Crystal & Case & Functional & Remark & Quadrupole coupling C_Q of ¹⁷O [MHz] & Field-gradient asymmetry η \\
\hline
non-crystalline InGaZnO$_4$ & O atom (bonded to 1 Ga and 2 Zn; 3.56 Å from the defect) at an O vacancy (charge +2; the missing O was bonded to 2 In and 1 Zn; nearest metals In at 2.0 Å, In at 2.1 Å, Zn at 2.8 Å, Zn at 3.5 Å and Ga at 3.6 Å) & r2SCAN & such values missed their lab check; a learned potential made the glass; includes a lasting rearrangement of the glass & -3.65 & 0.11 \\